Simulation summary

## HfAl₂PbO₆ (space group P4/mmm)
DFT-PBEsol results
calculated minimum direct band gap: 2.988 eV

## Ge₂SnTiO₆ (space group P4/mmm)
DFT-HSE06 results
calculated minimum direct band gap: 3.152 eV

## magnesium telluride (space group Fm3̄m)
PET-MAD-S 1.6 (machine-learned potential) results
VRH shear modulus G: 31.65 GPa
isotropic Young's modulus in the Voigt–Reuss–Hill (VRH) scheme: 76.97 GPa
νH: 0.216
longitudinal sound velocity vl (polycrystalline): 4.274 km s⁻¹
polycrystalline transverse sound velocity: 2.573 km s⁻¹
Debye temperature ΘD from the average sound velocity: 284.6 K

## GaAl2PAs2 (space group P3m1)
optB88-vdW results
calculated minimum direct band gap: 1.197 eV

## Al₆TaNb (space group P4/mmm), at 16 GPa
optB86b-vdW results
electronic density of states near the Fermi level (within about 0.2 eV): 0.135 states/eV per atom

## HfZrSi2O8 (space group P2)
DFT-r2SCAN results
calculated minimum direct band gap: 4.618 eV

## Mn₂CdTe₃ (space group P3m1)
DFT-HSE06 results
net magnetic moment μ: 0.00 μB/atom

## GaMo₆As (space group Pm3̄), -2% biaxial strain in the (001) plane
DFT-PBE results
crystallographic density Dx: 10.06 g/cc
mean distance to the closest neighbouring atom: 2.522 Å
minimum first-shell coordination distance d_min of Mo: 2.425 Å
longest Mo bond length in the first coordination shell: 3.049 Å
perpendicular strain ε⊥ along the (001) normal: 1.484 %

## In₂Ni₃Pd (space group P6̄m2), -0.5% biaxial strain in the (0001) plane
DFT-PBEsol results
electronic density of states near the Fermi level (within about 0.2 eV): 0.854 states/eV per atom
strain energy Es: 0.757 meV/atom
mean biaxial stress (tension positive): -1.433 GPa

## Na₂H₄NiSe₂O₁₀ (space group P1̄), +2% biaxial strain in the (100) plane, other dimensions held
r2SCAN0 results
calculated E_gap: 6.03 eV

## Al₃GaMg₂O₈ (space group Cm), +1.2% uniaxial strain along [010]
DFT-PBEsol results
hole effective mass (harmonic mean over directions): 1.181 m0
strain energy Es: 0.631 meV/atom
σ_uniaxial (tensile > 0): 1.808 GPa

## In2BiBr (space group Imm2), +2.25% biaxial strain in the (001) plane, other dimensions held
DFT-PBEsol results
mean distance to the closest neighbouring atom: 2.986 Å
minimum first-shell coordination distance d_min of Br: 3.079 Å
longest Br bond length in the first coordination shell: 3.079 Å

## thiospinel Ti₂LiS₄
GFN1-xTB (tight binding) results
volume: 16.9 Å3/atom

## Al₄AsSb₃ (space group I4̄2m), +1.2% biaxial strain in the (001) plane
DFT-PBEsol results
remark: doubtful
static dielectric constant κ: 13.3

## alpha-caesium lead iodide (space group Pm3̄m)
MS2 results
electron band mass: 0.16 m0

## fluorite-type barium dichloride
PBE+D3(BJ) results
hole effective mass (harmonic mean over directions): 1.171 m0